1. B2 CoGa: DFT-PBEsol E_form -0.32 eV per atom [measured: formation enthalpy = -71 kJ/mol (B2)]
2. ZrSiC2 (P-6m2): DFT (LDA) E_form 0.45 eV per atom
3. Ge2BiSb3Te8 (Cm): vdW-DF2 E_form -0.14 eV per atom
4. ScGaAl2S6 (R3): DFT-PBE E_form -1.10 eV per atom